DFT (PBE) gives PbGe₃Si₂N₈ (Pm) a lattice constant a of 7.993 Å, a lattice constant b of 3.108 Å, a lattice constant c of 8.157 Å, a density of 5.509 g/cm³, a mean distance to the nearest neighbour of 1.817 Å and a β of the conventional cell of 118.0 °.

DFT (PBEsol) gives ordered In₀.₅Ga₁.₅O₃ (R3) (under uniaxial strain of -1.5% in the [0001] direction) a hole mass (harmonic mean over directions) of 1.579 m_e, an energy relative to the unstrained cell of 1.859 meV/atom and a uniaxial stress, positive in tension of -3.511 GPa.

MACE-MPA-0 (machine-learned potential) gives ordered CuS₀.₆Se₀.₄ (R3m) a bulk modulus of 70 GPa.

PBE+D3(BJ) gives hafnium(IV) telluride (P3̄m1) ([11̄00] axis strained by -4.5%, remaining dimensions unchanged) (remark: without LO-TO splitting) a top optical phonon of 192 cm⁻¹.